At the r²SCAN level, the nitrogen-phosphorus pair (N_O–P_Si) in alpha-quartz silica (charge 0, C1 symmetry, local vibrational mode: the 2nd highest of 3, mostly of atoms other than the defect's N and P, in a phonon gap) (remark: its lab check passed, but had no case like this) shows an isotope shift of the harmonic wavenumber (¹⁸O in place of ¹⁶O at an O 1.58 Å from the defect's P) of -27.5 cm-1.